Computed values

| Crystal | Case | Functional | Remark | Result |
|---|---|---|---|---|
| clean Si(001)-2×1 with its top two layers of Ge | reaction Si2H6(g) → Si2H5* + H* (dissociative adsorption) at the two atoms of one dimer (bare Ge and bare Ge), 2.36 nm² cell | rev-vdW-DF2//r²SCAN+rVV10 | r2SCAN+rVV10 missed its lab check on barriers | ΔE‡ (from the adsorbed state) 0.63 eV; ΔE_TS with reactants at infinite separation as reference 0.15 eV; ΔE‡_rev 1.54 eV; overall energy barrier (largest rise from any state to a later one) 0.63 eV |
| otherwise H-covered 4H-SiC(0001̄) | reaction N2(g) → N2* (addition to dangling bonds; one N atom bonds to each site) at two neighbouring top atoms (bare C and bare C), 0.98 nm² cell | ωB97M-V//r²SCAN+rVV10 | r2SCAN+rVV10 missed its lab check on barriers; a spin crossing wasn't calculated; its electronic state is in doubt | ΔE‡ (from the adsorbed state) 0.86 eV; ΔE_TS with reactants at infinite separation as reference 0.73 eV; E_a,rev (from an intermediate) 0.74 eV; overall energy barrier (largest rise from any state to a later one) 0.86 eV |
| otherwise clean Ge(001)-2×1 | reaction SiH2* → SiH* + H* (decomposition of an adsorbed fragment; the group's H moves to a surface Ge atom that is two bonds from its site) bridging the two atoms of one dimer (Ge and Ge), 2.56 nm² cell | RPBE//r²SCAN+rVV10 | r2SCAN+rVV10 missed its lab check on barriers | activation energy E_a 1.27 eV; ΔE‡_rev 0.94 eV |
| otherwise H-passivated Si(001)-2×1 surface | reaction SnH4(g) → SnH3* + H* (dissociative adsorption) at the two atoms of one dimer (bare Si and bare Si), 2.36 nm² cell | HSE06-D3(BJ)//r²SCAN+rVV10 with a ωB97M-V cluster correction | r2SCAN+rVV10 missed its lab check on barriers; a lower path may exist | ΔE‡ (from the adsorbed state) 0.02 eV; ΔE_TS with reactants at infinite separation as reference -0.58 eV; ΔE‡_rev 2.21 eV |
| alpha-cristobalite SiO₂ (101) surface bearing 4.9 F per square nanometre | ligand transfer F* + Zn(CH3)2 → CH3* + ZnF(CH3), which hands CH3 to a top Si atom (originally bonded to 3 O and 1 F), 1.63 nm² cell | RPBE//r²SCAN+rVV10 | r2SCAN+rVV10 missed its lab check on barriers | barrier height measured from the adsorbed state 1.49 eV; saddle-point energy relative to the separated reactants 1.77 eV; reverse activation barrier relative to the adsorbed products 1.43 eV; effective activation energy E_a,eff (largest uphill climb from any state to a later one, desorption included) 1.77 eV |
| hydroxylated monoclinic HfO2(-111), with 2.3 terminal OH and 2.3 bridging OH per nm² | reaction HfCl4 → HfCl3* + Cl*, 1.31 nm² cell | rev-vdW-DF2//r²SCAN+rVV10 | r2SCAN+rVV10 missed its lab check on barriers; a higher saddle may lie on the way; other bonds change too | barrier height measured from the adsorbed state 0.34 eV; ΔE‡ relative to the separated reactants -2.14 eV |
| hydroxylated anatase TiO2(001), with 4.7 terminal OH per nm² | etch step *Ti + *OH + HCl(g) + H2O(g) → *Ti-Cl + H2O(g) + H2O(g) (HCl turning OH into H2O, with H2O as the proton's relay), 1.28 nm² cell | rev-vdW-DF2//r²SCAN+rVV10 | not checked against measurements; a barrierless path may exist; a higher saddle may lie on the way; the saddle covers only a later part of the step | activation energy from the initial state 0.18 eV; saddle-point energy relative to the separated reactants -0.97 eV; effective activation energy E_a,eff (largest uphill climb from any state to a later one, desorption included) 1.30 eV |
| β-Si₃N₄(0001) with mixed OH/NH termination (6.0 and 6.0 groups per nm², respectively) | reaction O-H* + MoF6 → O-MoF5* + HF, 1.50 nm² cell | HSE06-D3(BJ)//r²SCAN+rVV10 | r2SCAN+rVV10 missed its lab check on barriers; includes a surface proton's move; the slab has a lower form | barrier height measured from the adsorbed state 1.13 eV |
| bare TiN(100) | reaction MoCl5 → MoCl4* + Cl* at a full inhibitor layer of butanal (bound by butanal → C4H7O* + ½ H2; 5.6 per nm²), 1.78 nm² cell | rev-vdW-DF2//r²SCAN+rVV10 | not checked against measurements; from a constrained structure, not a true saddle; the adsorbed precursor is ionized, so this holds only at about one per cell; the inhibitors move aside, over an unknown barrier; the top may be a constrained point on the way into the layer | barrier height measured from the adsorbed state 0.67 eV |
| pristine Mo(110) | reaction RuO4 → Ru* + O* + O* + O* + O*, 1.12 nm² cell | optB88-vdW//r²SCAN+rVV10 | r2SCAN+rVV10 missed its lab check on barriers | barrier height measured from the adsorbed state 2.56 eV; ΔE‡ relative to the separated reactants -5.63 eV |
| pristine Pt(111) | reaction Si(nPr)(OMe)3 → C6H15O3Si* + H* (by C-H scission; Si(nPr)(OMe)3 = trimethoxy(propyl)silane), 1.07 nm² cell | RPBE//r²SCAN+rVV10 | r2SCAN+rVV10 missed its lab check on barriers; its electronic state is in doubt | barrier height measured from the adsorbed state 1.05 eV; ΔE‡ relative to the separated reactants 1.94 eV |
| amorphous Al₂O₃ surface bearing 7.2 OH groups per nm² | reaction imidazole → N2C3H3* + H* (by N-H scission), 1.11 nm² cell | optB88-vdW//r²SCAN+rVV10 | r2SCAN+rVV10 missed its lab check on barriers; one patch of a glass that a learned potential made; the slab has a lower form | barrier height measured from the adsorbed state 1.84 eV; ΔE‡ relative to the separated reactants 0.25 eV |
| pristine Cu(111) | reaction RuO4 → RuO4* (between the inhibitors) at a full inhibitor layer of butylphosphonic acid (bound by BuPO3H2 → PC4H10O3* + ½ H2; 5.4 per nm²), less one molecule per cell,, 1.48 nm² cell | r²SCAN+rVV10 | not checked against measurements; the adsorbed precursor is ionized, so this holds only at about one per cell; the inhibitors move aside, over an unknown barrier; the reference layer relaxed to a lower form; the top may be a constrained point on the way into the layer | barrier height measured from the adsorbed state 0.48 eV |
| hydroxylated (1̄11) surface of monoclinic ZrO₂, bearing 4.5 bridging OH groups per square nanometre | reaction O-H* + O-Hf(C5H5)(NMe2)2* → (O)2Hf(C5H5)(NMe2)* + HNMe2 (later ligand exchange; following O-H* + HfCp(NMe2)3 → O-Hf(C5H5)(NMe2)2* + HNMe2; the grafted Hf is bonded to two O of the surface), 1.33 nm² cell | RPBE//r²SCAN+rVV10 | r2SCAN+rVV10 missed its lab check on barriers | activation energy E_a 0.49 eV; E_a,rev (from adsorbed products) 0.63 eV; maximum uphill energy along the full pathway through desorption, from any state to any later one 0.49 eV |
| amorphous MoO3 with 4.1 OH per nm² (a model of molybdenum's native oxide) | reaction O-H* + Ru(EtCp)2 → O-Ru(EtCp)* + EtCpH (Ru(EtCp)2 = bis(ethylcyclopentadienyl)ruthenium), 1.46 nm² cell | optB88-vdW//r²SCAN+rVV10 | r2SCAN+rVV10 missed its lab check on barriers; an electron probably moves on adsorption; its electronic state is in doubt; one patch of a glass that a learned potential made; the adsorbed molecule is an ion | barrier height measured from the adsorbed state 1.27 eV |
| uncovered GaN (101̄0) crystal face | etch step (*N)2(*NCl)GaCl → the surface without it + GaCl(g) (GaCl leaving; once the site has reacted with 1 Cl2), 0.99 nm² cell | r²SCAN+rVV10 | not checked against measurements; a spin crossing wasn't calculated; it's only for a move to another site; the saddle may be that of another motion | reaction barrier 3.40 eV; largest forward energy span between any two states of the reaction profile, including desorption 6.48 eV |